When the reactant complex of the gas-phase ligand exchange GaF3 + Al(CH3)2Cl → GaClF2 + Al(CH3)2F (singlet) is calculated with ωB97X-D3(BJ), the Ga-F distance (bond that the reaction breaks) is 1.98 Å, the Ga-F Mayer bond order (bond that the reaction breaks) is 0.40, the Al-Cl distance (bond that the reaction breaks) is 2.09 Å, the Al-Cl Mayer bond order (bond that the reaction breaks) is 1.21, the Ga-Cl distance (bond that the reaction forms) is 4.15 Å and the Ga-Cl Mayer bond order (bond that the reaction forms) is 0.00.
We ran ωB97X-D3(BJ) on the homogeneous gas reaction GaF3 + SiCl2 → Ga(SiCl2F)F2 (bond insertion) and found that its Ga-F distance (broken bond, in the product) is 3.28 Å, its Ga-F Mayer bond order (broken bond, in the product) is 0.00, its Ga-Si distance (new bond in the product) is 2.37 Å, its Ga-Si Mayer bond order (new bond in the product) is 0.90, its Si-F distance (new bond in the product) is 1.59 Å and its Si-F Mayer bond order (new bond in the product) is 1.18.
When gaseous GaF3(NH2Me) is calculated with PBE0-D3(BJ), the Ga-F distance (centre to ligand) is 1.751 Å, the Ga-N distance (centre to ligand) is 2.031 Å, the intrinsic atomic orbital charge on the central Ga is 1.46 e and the Bader charge on the central Ga is 2.05 e.
We ran ωB97X-D3(BJ) on the homogeneous gas reaction in which GaF3 and AlH(CH3)2 swap ligands to yield GaHF2 and Al(CH3)2F and found that its Ga-F distance (reacting bond in the first reactant) is 1.73 Å, its Ga-F Mayer bond order (reacting bond in the first reactant) is 1.06, its Hirshfeld charge on the Ga in the first reactant is 0.83 e, its Al-H distance (reacting bond in the second reactant) is 1.59 Å, its Al-H Mayer bond order (reacting bond in the second reactant) is 0.94 and its Hirshfeld charge on the Al in the second reactant is 0.55 e.
When the homogeneous gas reaction in which GaF3 and TiCl4 swap ligands to yield GaClF2 and TiCl3F is calculated with ωB97X-D3(BJ), the Ga-F distance (reacting bond in the first reactant) is 1.73 Å, the Ga-F Mayer bond order (reacting bond in the first reactant) is 1.06, the Hirshfeld charge on the Ga in the first reactant is 0.83 e, the Ti-Cl distance (reacting bond in the second reactant) is 2.16 Å, the Ti-Cl Mayer bond order (reacting bond in the second reactant) is 1.20 and the Hirshfeld charge on the Ti in the second reactant is 0.42 e.
When gaseous GaFBr2⁻ (doublet, anion of: dibromofluorogallium) is calculated with ωB97X-D3(BJ), the Ga-F distance is 1.813 Å, the Ga-Br distance (center to ligand) is 2.412 Å, the Br-Ga-Br angle is 109 degrees, the smallest Br-Ga-F angle is 106 degrees and the largest Br-Ga-F angle is 107 degrees.
When gaseous GaFCl2 (name: dichlorofluorogallium) is calculated with ωB97X-D3(BJ), the Ga-F distance is 1.737 Å, the Ga-Cl distance (center to ligand) is 2.101 Å, the Cl-Ga-Cl angle is 123 degrees, the smallest Cl-Ga-F angle is 118 degrees and the largest Cl-Ga-F angle is 119 degrees.
We ran ωB97X-D3(BJ) on gaseous GaF2Cl⁻ (doublet, anion of: chlorodifluorogallium) and found that its Ga-F distance (center to ligand) is 1.820 Å, its Ga-Cl distance is 2.269 Å, its Cl-Ga-F angle is 107 degrees and its F-Ga-F angle is 106 degrees.
We ran ωB97X-D3(BJ) on the reactant complex of the gas-phase abstraction GaF3 + CH3 → GaF2 + CH3F (doublet) and found that its Ga-F distance (bond that the reaction breaks) is 1.75 Å, its Ga-F Mayer bond order (bond that the reaction breaks) is 1.00, its C-F distance (bond that the reaction forms) is 3.07 Å and its C-F Mayer bond order (bond that the reaction forms) is 0.00.
When the reactant complex (RC) of the silylation GaF3(g) + SiH4(g) → Ga(SiH3)F2(g) + HF(g) (singlet) is calculated with ωB97X-D3(BJ), the Ga-F distance (bond that the reaction breaks) is 1.75 Å, the Ga-F Mayer bond order (bond that the reaction breaks) is 0.96, the H-Si distance (bond that the reaction breaks) is 1.53 Å, the H-Si Mayer bond order (bond that the reaction breaks) is 0.73, the Ga-Si distance (bond that the reaction forms) is 2.98 Å and the Ga-Si Mayer bond order (bond that the reaction forms) is 0.14.